Computed values

When the reaction Si3H8* → SiH3SiH2* + SiH3* on Si-terminated CoSi2(111) precovered with 1.3 iPr-amd per nm² (1.49 nm² cell, iPr-amd: N,N'-diisopropylacetamidinate) is calculated with optB88-vdW//rev-vdW-DF2 (remark: the same calculation in rev-vdW-DF2 missed its lab check on clean surfaces' barriers; a lower path, on which other bonds change too, may exist; only an estimate, as no saddle converged), the ETS − EIS, with the adsorbed reactant as initial state is 0.87 eV, the reverse activation barrier from the separately adsorbed products is 1.84 eV and the ETS relative to the gas-phase reactant is 0.31 eV.

We ran RPBE//rev-vdW-DF2 on the reaction SiH2Cl2* → SiHCl2* + H* on Si-terminated PtSi(011) (axes b < a < c) precovered with 3.8 CH3 per nm² (1.58 nm² cell) (remark: the reactant is unbound in this method, so this means little) and found that its ETS − EIS, with the adsorbed reactant as initial state is 0.37 eV.

We ran rev-vdW-DF2 on the reaction chd* → cyclo[CH2CHCHCHCHCH]* + H* on Rh(111) precovered with 9.9 F per nm² (1.01 nm² cell, chd: 1,3-cyclohexadiene) (remark: this method missed its lab check on clean surfaces' barriers) and found that its ETS − EIS, with the adsorbed reactant as initial state is 0.09 eV.

When the reaction MoF6* → MoF5* + F* on Mo(321) precovered with 5.4 CH3 per nm² (1.11 nm² cell) is calculated with RPBE//rev-vdW-DF2 (remark: it may split as it lands; further bonds break past the saddle), the ETS − EIS, with the adsorbed reactant as initial state is 0.00 eV.

When SiCHCH2* → CH2CH* + Si* on Al/Cu-terminated θ-CuAl2(101) is calculated with optB88-vdW//rev-vdW-DF2 (remark: the same calculation in rev-vdW-DF2 missed its lab check), the ETS − EIS, with the adsorbed reactant as initial state is 0.81 eV.

When the reaction Ni(cyclo[C(CHCH3)CHCHCHCH])* → Ni* + cyclo[C(CHCH3)CHCHCHCH]* on Ni/Si-terminated NiSi(010) (axes b < a < c) is calculated with rev-vdW-DF2 (remark: this method missed its lab check; a bond is so stretched that an adsorbate may be little more than its pieces; the barrier may be far too high, as the path may not begin at the reactant's lowest pose; the path may not begin at the reactant's pose), the ETS − EIS, with the adsorbed reactant as initial state is 0.92 eV.

We ran optB88-vdW//rev-vdW-DF2 on the reaction Al(N(CH3)2)3I* → Al(N(CH3)2)3* + I* on Al-terminated D023-ZrAl3(110) (remark: the same calculation in rev-vdW-DF2 missed its lab check) and found that its ETS − EIS, with the adsorbed reactant as initial state is 0.60 eV.

When the reaction CH3OH* → CH3* + OH* on Ru(10-15) precovered with 0.6 cymene per nm² (1.69 nm² cell, cymene: p-cymene) is calculated with optB88-vdW//rev-vdW-DF2 (remark: the same calculation in rev-vdW-DF2 missed its lab check on clean surfaces' barriers; the search may have missed a lower arrangement of the layer), the ETS − EIS, with the adsorbed reactant as initial state is 1.52 eV, the reverse activation barrier from the separately adsorbed products is 2.82 eV and the ETS relative to the gas-phase reactant is 0.53 eV.

We ran RPBE//rev-vdW-DF2 on the reaction Ir(hfac)(CO)2* → Ir(CF3C(O)CC(CF3)O)(CO)2* + H* on Ir(211) precovered with 5.5 CH3 per nm² (1.82 nm² cell, hfac: hexafluoroacetylacetonate) (remark: the reactant is unbound in this method, so this means little) and found that its ETS − EIS, with the adsorbed reactant as initial state is 0.48 eV.

When the reaction Sc(Me-amd)Cp2* → ScCp2* + Me-amd* on Al/Sc-terminated Al3Sc(111) precovered with 2.5 CH3CH(CH2)CH3 per nm² (2.03 nm² cell, Me-amd: N,N'-dimethylacetamidinate) is calculated with RPBE//rev-vdW-DF2 (remark: the barrier may be far too high, as the path may not begin at the reactant's lowest pose; the reactant is unbound in this method, so this means little), the ETS − EIS, with the adsorbed reactant as initial state is 3.72 eV.

When the reaction cyclo[CCCHCHCH]* → CCHCHCHC* on Pt(111) is calculated with RPBE//rev-vdW-DF2, the ETS − EIS, with the adsorbed reactant as initial state is 0.45 eV.

We ran optB88-vdW//rev-vdW-DF2 on the reaction CHNH2* → NH2* + CH* on Al-terminated NiAl(100) (remark: the same calculation in rev-vdW-DF2 missed its lab check) and found that its ETS − EIS, with the adsorbed reactant as initial state is 0.83 eV.

We ran rev-vdW-DF2 on the reaction MeCpH* → (MeCp)* + H* on Hf/N-terminated HfN(100) (MeCpH: 1-methylcyclopentadiene) (remark: this method missed its lab check) and found that its ETS − EIS, with the adsorbed reactant as initial state is 0.65 eV and its ETS relative to the gas-phase reactant is -1.01 eV.

We ran r2SCAN+rVV10//rev-vdW-DF2 on the reaction Hf(N(CH3)2)4* → Hf(CH3NCH2)(N(CH3)2)3* + H* on Si-terminated HfSi(210) (axes b < c < a) (remark: the same calculation in rev-vdW-DF2 missed its lab check) and found that its ETS − EIS, with the adsorbed reactant as initial state is 0.94 eV and its ETS relative to the gas-phase reactant is -2.14 eV.

We ran r2SCAN+rVV10//rev-vdW-DF2 on the transfer of HN(CH3)2 from adsorbed Ta(HN(CH3)2)(NH) onto the N-terminated ε-TaN(10-11) surface to leave adsorbed Ta(NH) (remark: the same calculation in rev-vdW-DF2 missed its lab check) and found that its ETS − EIS, with the adsorbed reactant as initial state is 0.87 eV.

We ran rev-vdW-DF2 on the reaction N(CH3)3* → CH3N(CH2)CH3* + H* on Al-terminated Ni2Al3(10-11) (remark: this method missed its lab check) and found that its ETS − EIS, with the adsorbed reactant as initial state is 1.21 eV and its ETS relative to the gas-phase reactant is 0.11 eV.